Calculated properties

With DD-RSH-CAM, we obtain for an Ir-on-Al substitution in InAl3P4 in #215 (chemically ordered alloy) a nearest-neighbor Ir-P distance (charge state +2) of 2.26 angstrom, a Δr(Ir) from the lattice site, q = +2 of 0.01 angstrom, a nearest-neighbor Ir-P distance (charge state +1) of 2.29 angstrom, a Δr(Ir) from the lattice site, q = +1 of 0.03 angstrom, a nearest-neighbor Ir-P distance (charge state 0) of 2.30 angstrom and a Δr(Ir) from the lattice site, q = 0 of 0.09 angstrom.